DFT results

[MACE-MPA-0 (machine-learned potential)] Al3Ga4Sb4As3 (space group No. 160): enthalpy of formation = -0.25 eV atom⁻¹
[PET-MAD-S 1.6+D3(BJ) (machine-learned potential)] Sn3TiS3Se5 (space group No. 156), -0.8% uniaxial strain along [1-100]: mean atomic volume = 23.9 Å3/atom